Computed values

When an O atom (bonded to 2 In, 1 Ga and 1 Zn; 3.86 Å from the defect) at interstitial H (charge -1; as a hydroxyl; nearest metals Zn at 2.2 Å, In at 2.6 Å, Ga at 2.6 Å, In at 2.7 Å and In at 2.8 Å) in a-InGaZnO₄ model prepared by cooling at 3 K/ps is calculated with LAK on r2SCAN geometries (remark: such values missed their lab check; a learned potential made the glass; metals trap two of the electrons, and in HSE06 such forms are almost never as stable as charge +1; includes a lasting rearrangement of the glass), the ¹⁷O quadrupolar coupling constant C_Q is -2.62 MHz.